Relaxed structures from a DFT study of S on Ru's site at the basal ⟨a⟩ edge dislocation in Ru (P63/mmc)

They can include metastable forms and reference structures, such as a clean host or a free molecule. Learned potentials proposed many of the starting structures, and made any amorphous part.

The defect in the dipole's cell (Ru743S), relaxed in PBEsol with the first 494 atoms held:
744
Lattice="41.8698 0 0 0.0729 25.5336 2.3305 0 0 9.3219" pbc="T T T"
Ru 9.901 5.577 0.554
Ru 4.471 1.298 0.74
Ru 15.733 1.311 0.733
Ru 7.262 1.406 0.698
Ru 10.095 1.443 0.69
Ru 12.938 1.419 0.696
Ru 4.173 5.471 0.749
Ru 16.022 5.474 0.738
Ru 7.103 5.578 0.681
Ru 13.245 5.621 0.669
Ru 24.102 0.865 0.804
Ru 21.319 1.009 0.784
Ru 1.676 1.15 0.764
Ru 18.534 1.159 0.763
Ru 29.698 4.915 0.788
Ru 26.981 4.971 0.786
Ru 24.264 5.072 0.781
Ru 37.849 5.077 0.781
Ru 21.541 5.201 0.775
Ru 40.57 5.202 0.775
Ru 1.43 5.335 0.768
Ru 18.815 5.339 0.767
Ru 8.628 3.496 1.405
Ru 11.547 3.532 1.365
Ru 0.19 3.17 1.537
Ru 20.036 3.173 1.536
Ru 2.963 3.311 1.514
Ru 17.249 3.324 1.504
Ru 5.788 3.47 1.456
Ru 14.428 3.473 1.461
Ru 31.063 7.032 1.546
Ru 25.691 7.139 1.548
Ru 28.376 7.061 1.546
Ru 33.751 7.065 1.547
Ru 36.436 7.144 1.549
Ru 28.44 11.312 1.517
Ru 25.809 11.398 1.529
Ru 23.187 11.537 1.545
Ru 23.345 15.846 1.531
Ru 25.554 2.906 1.566
Ru 22.799 3.031 1.552
Ru 23.013 7.254 1.551
Ru 39.115 7.257 1.551
Ru 20.35 7.39 1.56
Ru 41.782 7.389 1.557
Ru 2.553 7.53 1.575
Ru 17.712 7.539 1.58
Ru 5.15 7.698 1.622
Ru 15.136 7.723 1.636
Ru 20.576 11.691 1.563
Ru 41.578 11.687 1.561
Ru 2.316 11.837 1.58
Ru 17.971 11.848 1.583
Ru 4.92 11.984 1.602
Ru 15.368 11.998 1.605
Ru 7.533 12.089 1.621
Ru 10.146 12.115 1.636
Ru 12.755 12.094 1.623
Ru 20.738 16.004 1.55
Ru 2.19 16.139 1.56
Ru 18.112 16.15 1.561
Ru 4.835 16.262 1.568
Ru 7.493 16.35 1.574
Ru 15.468 16.273 1.569
Ru 10.153 16.38 1.577
Ru 12.812 16.356 1.575
Ru 7.663 7.888 1.708
Ru 12.62 7.874 1.74
Ru 10.159 7.818 1.769
Ru 11.422 5.6 2.842
Ru 8.68 5.588 2.918
Ru 8.665 1.425 3.028
Ru 11.523 1.447 3.008
Ru 14.332 1.374 3.049
Ru 5.598 5.536 3.048
Ru 22.711 0.936 3.125
Ru 19.927 1.083 3.104
Ru 3.072 1.224 3.084
Ru 17.135 1.235 3.081
Ru 5.876 1.366 3.051
Ru 28.34 4.937 3.118
Ru 25.622 5.018 3.114
Ru 22.904 5.135 3.109
Ru 39.209 5.138 3.109
Ru 0.062 5.268 3.103
Ru 20.179 5.269 3.102
Ru 2.804 5.402 3.094
Ru 17.424 5.408 3.087
Ru 14.637 5.551 3.055
Ru 28.409 9.181 3.082
Ru 31.069 9.156 3.08
Ru 33.728 9.185 3.083
Ru 25.753 9.265 3.088
Ru 36.386 9.271 3.089
Ru 23.11 9.389 3.096
Ru 39.031 9.393 3.096
Ru 20.483 9.535 3.108
Ru 41.662 9.532 3.106
Ru 2.405 9.682 3.123
Ru 17.877 9.694 3.126
Ru 23.251 13.691 3.074
Ru 20.646 13.848 3.094
Ru 2.259 13.991 3.11
Ru 18.035 14.002 3.112
Ru 4.883 14.128 3.126
Ru 15.413 14.139 3.127
Ru 7.516 14.218 3.138
Ru 12.781 14.225 3.141
Ru 10.149 14.255 3.145
Ru 23.505 17.998 3.076
Ru 20.871 18.149 3.099
Ru 18.208 18.285 3.106
Ru 4.784 18.389 3.108
Ru 15.529 18.399 3.109
Ru 7.47 18.469 3.11
Ru 10.157 18.503 3.111
Ru 12.845 18.476 3.11
Ru 21.185 22.365 3.122
Ru 18.419 22.509 3.104
Ru 4.67 22.621 3.091
Ru 15.664 22.633 3.09
Ru 7.418 22.709 3.08
Ru 10.166 22.745 3.076
Ru 12.916 22.717 3.08
Ru 4.992 9.849 3.151
Ru 15.295 9.866 3.158
Ru 7.577 9.971 3.202
Ru 10.145 9.992 3.228
Ru 12.716 9.982 3.209
Ru 10.095 3.496 3.707
Ru 12.965 3.523 3.729
Ru 4.374 3.387 3.818
Ru 15.847 3.402 3.819
Ru 7.219 3.535 3.766
Ru 6.004 24.78 3.836
Ru 14.339 24.794 3.835
Ru 8.776 24.852 3.818
Ru 11.563 24.857 3.816
Ru 24.178 2.965 3.89
Ru 21.42 3.101 3.875
Ru 40.679 3.101 3.876
Ru 1.574 3.241 3.858
Ru 18.645 3.248 3.851
Ru 29.719 7.038 3.877
Ru 32.407 7.041 3.877
Ru 27.032 7.095 3.877
Ru 35.094 7.098 3.878
Ru 24.351 7.192 3.88
Ru 37.776 7.198 3.88
Ru 21.679 7.32 3.885
Ru 40.451 7.322 3.884
Ru 1.236 7.458 3.894
Ru 19.028 7.463 3.896
Ru 3.858 7.61 3.922
Ru 16.419 7.627 3.931
Ru 27.124 11.348 3.852
Ru 24.496 11.463 3.868
Ru 21.881 11.614 3.884
Ru 40.271 11.614 3.884
Ru 1.012 11.762 3.901
Ru 19.273 11.769 3.903
Ru 3.618 11.914 3.922
Ru 16.671 11.926 3.925
Ru 6.225 12.043 3.942
Ru 14.065 12.057 3.946
Ru 22.046 15.927 3.871
Ru 19.427 16.079 3.886
Ru 3.511 16.205 3.895
Ru 16.792 16.215 3.895
Ru 6.163 16.311 3.901
Ru 14.141 16.321 3.902
Ru 8.823 16.374 3.906
Ru 11.482 16.376 3.906
Ru 22.414 20.2 3.89
Ru 19.677 20.339 3.882
Ru 3.369 20.455 3.876
Ru 16.955 20.466 3.876
Ru 6.086 20.557 3.871
Ru 8.803 20.618 3.868
Ru 11.521 20.618 3.868
Ru 14.239 20.567 3.871
Ru 22.684 24.381 3.895
Ru 19.899 24.53 3.872
Ru 3.228 24.663 3.855
Ru 17.116 24.674 3.852
Ru 6.408 7.809 3.983
Ru 13.884 7.835 4.021
Ru 8.841 12.116 3.961
Ru 11.449 12.112 3.962
Ru 8.9 7.882 4.086
Ru 11.399 7.853 4.086
Ru 10.269 5.571 5.209
Ru 13.051 5.58 5.301
Ru 21.319 1.009 5.445
Ru 1.677 1.151 5.426
Ru 18.533 1.158 5.423
Ru 4.471 1.296 5.399
Ru 15.732 1.314 5.398
Ru 7.263 1.408 5.362
Ru 10.099 1.441 5.35
Ru 12.938 1.415 5.354
Ru 29.699 4.918 5.45
Ru 26.981 4.971 5.446
Ru 24.264 5.072 5.442
Ru 37.85 5.078 5.442
Ru 21.542 5.2 5.436
Ru 40.57 5.203 5.437
Ru 1.424 5.335 5.429
Ru 18.805 5.34 5.428
Ru 4.2 5.466 5.408
Ru 16.055 5.485 5.403
Ru 6.974 5.611 5.356
Ru 27.08 9.217 5.416
Ru 29.738 9.161 5.411
Ru 32.398 9.161 5.412
Ru 35.058 9.222 5.416
Ru 24.429 9.324 5.422
Ru 37.711 9.328 5.423
Ru 21.794 9.461 5.431
Ru 40.349 9.462 5.431
Ru 1.101 9.605 5.444
Ru 19.177 9.613 5.447
Ru 24.552 13.614 5.393
Ru 21.949 13.77 5.415
Ru 0.951 13.918 5.433
Ru 19.341 13.926 5.434
Ru 3.57 14.062 5.449
Ru 22.193 18.076 5.422
Ru 19.542 18.219 5.433
Ru 3.444 18.335 5.437
Ru 16.87 18.346 5.438
Ru 6.126 18.435 5.439
Ru 14.188 18.442 5.44
Ru 8.813 18.493 5.441
Ru 11.502 18.498 5.441
Ru 19.799 22.439 5.442
Ru 3.295 22.563 5.428
Ru 17.041 22.574 5.428
Ru 6.044 22.671 5.416
Ru 8.793 22.734 5.408
Ru 11.54 22.739 5.406
Ru 14.29 22.681 5.415
Ru 24.102 0.865 5.465
Ru 3.703 9.761 5.466
Ru 16.585 9.782 5.469
Ru 6.28 9.925 5.505
Ru 14.003 9.938 5.516
Ru 16.725 14.076 5.45
Ru 6.198 14.183 5.463
Ru 8.833 14.246 5.474
Ru 14.098 14.19 5.466
Ru 11.465 14.251 5.474
Ru 22.573 22.291 5.466
Ru 8.864 9.995 5.552
Ru 11.425 9.997 5.553
Ru 8.654 3.524 6.037
Ru 5.778 3.46 6.131
Ru 11.563 3.492 6.06
Ru 14.411 3.491 6.104
Ru 10.173 24.868 6.145
Ru 25.555 2.905 6.227
Ru 22.8 3.03 6.213
Ru 0.189 3.17 6.199
Ru 20.034 3.174 6.195
Ru 2.968 3.313 6.171
Ru 17.253 3.323 6.17
Ru 31.063 7.032 6.207
Ru 25.691 7.139 6.209
Ru 28.375 7.061 6.207
Ru 33.75 7.065 6.208
Ru 36.436 7.144 6.209
Ru 23.013 7.254 6.212
Ru 39.115 7.258 6.212
Ru 20.35 7.39 6.219
Ru 41.782 7.389 6.219
Ru 2.556 7.528 6.234
Ru 17.717 7.541 6.242
Ru 28.44 11.312 6.177
Ru 25.809 11.4 6.19
Ru 23.187 11.538 6.206
Ru 20.576 11.691 6.224
Ru 41.578 11.687 6.222
Ru 2.316 11.837 6.241
Ru 17.971 11.849 6.244
Ru 23.345 15.846 6.192
Ru 20.739 16.005 6.21
Ru 2.19 16.139 6.221
Ru 18.112 16.15 6.222
Ru 4.835 16.262 6.229
Ru 7.493 16.349 6.235
Ru 15.468 16.273 6.23
Ru 10.152 16.38 6.238
Ru 12.812 16.356 6.235
Ru 21.04 20.27 6.215
Ru 18.316 20.404 6.209
Ru 4.727 20.509 6.204
Ru 15.597 20.52 6.204
Ru 7.445 20.594 6.2
Ru 10.162 20.626 6.198
Ru 12.879 20.6 6.2
Ru 21.291 24.456 6.213
Ru 18.507 24.604 6.193
Ru 4.617 24.726 6.174
Ru 15.727 24.736 6.174
Ru 7.388 24.823 6.159
Ru 12.949 24.831 6.153
Ru 5.148 7.696 6.282
Ru 15.139 7.734 6.302
Ru 4.92 11.984 6.263
Ru 15.369 11.998 6.266
Ru 7.533 12.088 6.28
Ru 10.145 12.115 6.297
Ru 12.755 12.094 6.286
Ru 10.139 7.82 6.431
Ru 7.669 7.877 6.381
Ru 12.633 7.89 6.387
Ru 8.727 5.606 7.514
Ru 11.46 5.591 7.553
Ru 3.073 1.223 7.745
Ru 17.135 1.237 7.741
Ru 5.872 1.363 7.715
Ru 8.673 1.441 7.674
Ru 11.529 1.432 7.689
Ru 14.325 1.382 7.705
Ru 5.578 5.539 7.727
Ru 14.614 5.551 7.693
Ru 28.409 9.181 7.743
Ru 31.068 9.156 7.74
Ru 33.728 9.184 7.744
Ru 25.753 9.266 7.749
Ru 23.251 13.691 7.735
Ru 23.509 18.001 7.739
Ru 7.418 22.709 7.742
Ru 10.167 22.744 7.737
Ru 12.915 22.716 7.74
Ru 22.712 0.935 7.785
Ru 19.926 1.083 7.765
Ru 28.34 4.937 7.779
Ru 25.622 5.018 7.775
Ru 22.904 5.135 7.77
Ru 39.209 5.138 7.77
Ru 0.06 5.268 7.764
Ru 20.178 5.269 7.763
Ru 2.807 5.401 7.752
Ru 17.427 5.41 7.752
Ru 36.386 9.271 7.75
Ru 23.109 9.389 7.757
Ru 39.031 9.393 7.757
Ru 20.483 9.535 7.768
Ru 41.662 9.532 7.768
Ru 2.405 9.682 7.783
Ru 17.878 9.694 7.788
Ru 4.992 9.846 7.812
Ru 15.296 9.871 7.82
Ru 20.646 13.849 7.755
Ru 2.259 13.991 7.771
Ru 18.035 14.002 7.772
Ru 4.883 14.127 7.786
Ru 15.413 14.14 7.789
Ru 7.516 14.219 7.8
Ru 12.781 14.225 7.801
Ru 10.149 14.255 7.806
Ru 20.871 18.149 7.758
Ru 18.207 18.285 7.767
Ru 4.785 18.389 7.769
Ru 15.53 18.399 7.77
Ru 7.469 18.47 7.771
Ru 10.158 18.503 7.772
Ru 12.845 18.476 7.771
Ru 21.182 22.366 7.782
Ru 18.419 22.508 7.765
Ru 4.671 22.622 7.751
Ru 15.664 22.633 7.752
Ru 7.572 9.978 7.861
Ru 10.147 9.992 7.889
Ru 12.711 9.979 7.872
Ru 7.233 3.523 8.403
Ru 10.09 3.501 8.373
Ru 12.978 3.547 8.415
Ru 21.419 3.101 8.536
Ru 40.678 3.101 8.538
Ru 1.576 3.241 8.517
Ru 18.647 3.249 8.515
Ru 4.365 3.387 8.488
Ru 15.836 3.402 8.469
Ru 29.719 7.039 8.538
Ru 32.407 7.04 8.538
Ru 27.032 7.094 8.539
Ru 35.094 7.1 8.539
Ru 24.351 7.193 8.541
Ru 37.776 7.197 8.541
Ru 21.679 7.32 8.545
Ru 40.451 7.322 8.545
Ru 27.124 11.346 8.514
Ru 24.496 11.464 8.529
Ru 21.881 11.613 8.545
Ru 40.271 11.614 8.545
Ru 22.045 15.927 8.533
Ru 19.428 16.078 8.547
Ru 19.678 20.338 8.543
Ru 3.37 20.455 8.537
Ru 16.956 20.466 8.537
Ru 6.086 20.557 8.532
Ru 8.803 20.615 8.529
Ru 11.521 20.622 8.529
Ru 14.238 20.566 8.532
Ru 19.899 24.531 8.533
Ru 3.229 24.663 8.515
Ru 17.116 24.675 8.513
Ru 6.003 24.781 8.498
Ru 8.778 24.85 8.479
Ru 14.338 24.793 8.495
Ru 11.565 24.858 8.479
Ru 24.178 2.964 8.551
Ru 1.237 7.458 8.554
Ru 19.03 7.463 8.559
Ru 3.858 7.607 8.583
Ru 16.42 7.631 8.595
Ru 1.012 11.762 8.562
Ru 19.273 11.769 8.564
Ru 3.618 11.912 8.583
Ru 16.671 11.928 8.587
Ru 6.224 12.047 8.604
Ru 8.841 12.112 8.62
Ru 11.449 12.118 8.625
Ru 14.064 12.053 8.607
Ru 3.511 16.204 8.556
Ru 16.792 16.216 8.557
Ru 6.163 16.312 8.562
Ru 14.141 16.32 8.564
Ru 8.823 16.373 8.567
Ru 11.483 16.377 8.567
Ru 22.405 20.2 8.551
Ru 22.684 24.38 8.554
Ru 6.411 7.811 8.66
Ru 13.888 7.837 8.66
Ru 8.905 7.877 8.739
Ru 11.405 7.865 8.753
Ru 27.08 9.218 10.076
Ru 29.738 9.159 10.072
Ru 32.398 9.162 10.073
Ru 35.058 9.221 10.077
Ru 24.429 9.323 10.083
Ru 37.71 9.328 10.084
Ru 21.794 9.461 10.093
Ru 40.349 9.461 10.092
Ru 1.102 9.605 10.105
Ru 19.177 9.613 10.107
Ru 3.701 9.763 10.126
Ru 16.581 9.779 10.133
Ru 24.551 13.611 10.053
Ru 21.949 13.771 10.076
Ru 0.951 13.918 10.094
Ru 19.341 13.926 10.095
Ru 3.57 14.063 10.11
Ru 16.725 14.075 10.112
Ru 6.198 14.181 10.124
Ru 8.833 14.248 10.134
Ru 11.465 14.249 10.136
Ru 14.098 14.192 10.126
Ru 22.192 18.076 10.081
Ru 19.542 18.219 10.095
Ru 3.444 18.335 10.098
Ru 16.87 18.346 10.099
Ru 6.126 18.434 10.101
Ru 14.188 18.444 10.101
Ru 8.813 18.495 10.102
Ru 11.502 18.497 10.102
Ru 22.571 22.291 10.124
Ru 19.8 22.439 10.104
Ru 3.295 22.563 10.089
Ru 17.041 22.575 10.089
Ru 6.044 22.671 10.077
Ru 8.793 22.735 10.068
Ru 11.541 22.739 10.069
Ru 14.289 22.68 10.076
Ru 6.283 9.923 10.167
Ru 14.004 9.938 10.177
Ru 8.863 10.001 10.21
Ru 11.424 9.991 10.218
Ru 4.617 24.724 10.837
Ru 15.725 24.739 10.833
Ru 7.392 24.823 10.816
Ru 12.953 24.833 10.817
Ru 10.167 24.869 10.807
Ru 21.041 20.27 10.877
Ru 18.316 20.404 10.87
Ru 4.728 20.509 10.865
Ru 15.597 20.52 10.865
Ru 7.445 20.593 10.861
Ru 10.162 20.626 10.859
Ru 12.88 20.6 10.861
Ru 21.292 24.456 10.874
Ru 18.506 24.604 10.854
Ru 32.412 0.632 0.809
Ru 29.632 0.681 0.814
Ru 35.178 0.698 0.802
Ru 26.858 0.768 0.807
Ru 37.97 0.851 0.792
Ru 40.759 1.006 0.78
Ru 32.415 4.904 0.783
Ru 35.127 4.961 0.781
Ru 39.29 3.026 1.549
Ru 31.077 11.285 1.518
Ru 33.713 11.302 1.527
Ru 36.345 11.408 1.536
Ru 38.968 11.531 1.548
Ru 31.128 15.512 1.473
Ru 28.546 15.58 1.507
Ru 33.687 15.564 1.53
Ru 36.267 15.64 1.514
Ru 25.957 15.705 1.522
Ru 38.846 15.83 1.54
Ru 28.299 2.826 1.566
Ru 31.046 2.773 1.567
Ru 33.786 2.794 1.566
Ru 36.532 2.887 1.557
Ru 41.444 15.994 1.553
Ru 31.272 17.589 2.95
Ru 28.728 17.723 3.018
Ru 36.141 17.748 3.012
Ru 33.707 18.34 3.049
Ru 33.791 0.648 3.136
Ru 28.245 0.72 3.142
Ru 31.029 0.652 3.149
Ru 25.473 0.82 3.134
Ru 36.574 0.778 3.13
Ru 39.364 0.93 3.118
Ru 0.281 1.078 3.104
Ru 31.059 4.901 3.115
Ru 33.771 4.93 3.111
Ru 36.485 5.011 3.111
Ru 28.476 13.45 3.052
Ru 31.095 13.397 3.052
Ru 33.713 13.437 3.055
Ru 36.315 13.533 3.074
Ru 25.866 13.558 3.062
Ru 38.919 13.681 3.079
Ru 41.522 13.839 3.095
Ru 26.138 17.858 3.059
Ru 38.704 17.981 3.082
Ru 41.331 18.141 3.099
Ru 2.112 18.275 3.105
Ru 35.458 21.988 3.15
Ru 26.681 22.104 3.147
Ru 23.93 22.23 3.128
Ru 38.245 22.213 3.128
Ru 41.032 22.36 3.116
Ru 1.918 22.502 3.102
Ru 32.311 21.925 3.158
Ru 29.504 22.029 3.18
Ru 29.839 15.531 3.817
Ru 32.419 15.491 3.81
Ru 27.26 15.642 3.84
Ru 34.954 15.605 3.822
S 33.906 20.441 3.807
Ru 29.674 2.795 3.899
Ru 32.419 2.769 3.898
Ru 35.154 2.829 3.892
Ru 26.923 2.867 3.895
Ru 37.91 2.957 3.885
Ru 29.757 11.284 3.851
Ru 32.396 11.274 3.852
Ru 35.029 11.339 3.859
Ru 37.658 11.46 3.873
Ru 37.553 15.743 3.865
Ru 24.661 15.78 3.858
Ru 40.14 15.915 3.876
Ru 0.884 16.068 3.889
Ru 27.873 19.971 3.927
Ru 37.144 20.006 3.91
Ru 25.103 20.063 3.899
Ru 39.797 20.193 3.881
Ru 0.662 20.331 3.881
Ru 33.874 24.036 3.927
Ru 31.037 24.066 3.933
Ru 28.219 24.151 3.916
Ru 36.722 24.203 3.9
Ru 25.444 24.258 3.905
Ru 39.528 24.376 3.882
Ru 0.446 24.525 3.869
Ru 30.572 19.843 4.002
Ru 29.94 17.621 5.32
Ru 32.448 17.64 5.284
Ru 34.895 17.722 5.337
Ru 40.758 1.006 5.441
Ru 32.416 4.905 5.443
Ru 35.127 4.96 5.441
Ru 29.784 13.414 5.38
Ru 32.398 13.399 5.378
Ru 27.168 13.497 5.384
Ru 35.019 13.469 5.384
Ru 37.616 13.608 5.405
Ru 40.218 13.76 5.417
Ru 27.427 17.784 5.37
Ru 24.829 17.926 5.406
Ru 37.429 17.897 5.408
Ru 40.014 18.063 5.426
Ru 0.784 18.21 5.433
Ru 0.542 22.434 5.438
Ru 32.418 0.633 5.468
Ru 29.634 0.676 5.471
Ru 35.18 0.698 5.457
Ru 26.859 0.768 5.466
Ru 37.972 0.852 5.453
Ru 30.918 21.945 5.529
Ru 28.086 22.054 5.492
Ru 36.865 22.114 5.473
Ru 25.304 22.165 5.469
Ru 39.64 22.288 5.454
Ru 33.884 21.847 5.58
Ru 31.126 15.518 6.141
Ru 33.694 15.536 6.128
Ru 28.301 2.827 6.225
Ru 31.048 2.774 6.227
Ru 33.787 2.793 6.226
Ru 36.532 2.888 6.218
Ru 39.29 3.027 6.209
Ru 31.077 11.273 6.183
Ru 33.714 11.311 6.186
Ru 36.346 11.395 6.198
Ru 38.968 11.532 6.209
Ru 28.539 15.566 6.164
Ru 25.955 15.704 6.181
Ru 36.258 15.69 6.179
Ru 38.845 15.833 6.204
Ru 41.445 15.995 6.214
Ru 26.475 20.008 6.238
Ru 23.75 20.125 6.225
Ru 38.445 20.116 6.225
Ru 41.175 20.264 6.211
Ru 2.015 20.396 6.209
Ru 29.628 24.095 6.247
Ru 35.287 24.099 6.225
Ru 26.83 24.2 6.24
Ru 24.058 24.322 6.229
Ru 38.129 24.293 6.221
Ru 40.922 24.451 6.207
Ru 1.837 24.596 6.193
Ru 29.273 19.926 6.297
Ru 35.767 19.928 6.283
Ru 32.471 24 6.261
Ru 32.012 19.83 6.474
Ru 33.609 17.642 7.603
Ru 28.473 13.444 7.713
Ru 31.092 13.407 7.711
Ru 33.706 13.433 7.712
Ru 36.317 13.533 7.724
Ru 25.864 13.556 7.723
Ru 38.918 13.681 7.74
Ru 31.182 17.609 7.65
Ru 28.677 17.686 7.669
Ru 36.125 17.792 7.739
Ru 26.133 17.859 7.723
Ru 38.699 17.987 7.74
Ru 31.024 0.643 7.799
Ru 28.241 0.725 7.8
Ru 33.797 0.665 7.798
Ru 25.472 0.82 7.795
Ru 36.571 0.773 7.791
Ru 39.366 0.932 7.777
Ru 0.281 1.078 7.765
Ru 31.059 4.902 7.776
Ru 33.771 4.926 7.773
Ru 36.484 5.011 7.772
Ru 41.522 13.839 7.755
Ru 41.329 18.141 7.758
Ru 2.114 18.275 7.766
Ru 29.487 22.019 7.835
Ru 35.413 22.03 7.816
Ru 26.695 22.102 7.811
Ru 23.929 22.228 7.789
Ru 38.248 22.209 7.794
Ru 41.029 22.361 7.774
Ru 1.919 22.501 7.764
Ru 32.462 21.892 7.896
Ru 37.909 2.956 8.545
Ru 29.758 11.287 8.512
Ru 32.395 11.282 8.513
Ru 35.029 11.344 8.522
Ru 37.657 11.461 8.532
Ru 29.824 15.518 8.486
Ru 32.405 15.514 8.476
Ru 27.248 15.634 8.506
Ru 34.97 15.586 8.493
Ru 37.551 15.745 8.518
Ru 24.659 15.779 8.519
Ru 40.143 15.917 8.539
Ru 0.882 16.068 8.549
Ru 39.814 20.193 8.549
Ru 0.655 20.332 8.541
Ru 39.53 24.374 8.545
Ru 0.444 24.525 8.53
Ru 29.675 2.795 8.558
Ru 32.414 2.77 8.559
Ru 35.158 2.83 8.556
Ru 26.922 2.869 8.556
Ru 34.258 19.861 8.591
Ru 27.886 19.967 8.59
Ru 25.108 20.066 8.56
Ru 37.019 20.056 8.576
Ru 31.057 24.053 8.569
Ru 33.893 24.054 8.593
Ru 28.22 24.153 8.576
Ru 36.718 24.205 8.555
Ru 25.446 24.257 8.564
Ru 30.676 19.923 8.669
Ru 32.469 17.661 9.949
Ru 29.782 13.416 10.044
Ru 32.405 13.406 10.042
Ru 27.169 13.498 10.049
Ru 29.949 17.646 9.972
Ru 34.892 17.666 10.032
Ru 27.428 17.786 10.039
Ru 37.425 17.889 10.048
Ru 35.005 13.48 10.053
Ru 37.621 13.599 10.059
Ru 40.22 13.762 10.079
Ru 24.831 17.926 10.067
Ru 40.015 18.067 10.086
Ru 0.782 18.21 10.094
Ru 36.832 22.13 10.143
Ru 25.304 22.167 10.13
Ru 39.643 22.285 10.114
Ru 0.539 22.434 10.099
Ru 33.91 21.909 10.184
Ru 30.902 22.012 10.177
Ru 28.082 22.061 10.158
Ru 35.72 19.898 10.875
Ru 26.466 20.009 10.9
Ru 23.749 20.125 10.885
Ru 38.434 20.118 10.88
Ru 41.174 20.264 10.875
Ru 2.013 20.396 10.869
Ru 32.467 24.031 10.911
Ru 29.612 24.119 10.912
Ru 35.285 24.097 10.904
Ru 26.828 24.205 10.901
Ru 24.056 24.323 10.889
Ru 38.129 24.297 10.881
Ru 40.921 24.451 10.868
Ru 1.837 24.596 10.853
Ru 31.924 19.841 10.986
Ru 29.253 19.935 10.961
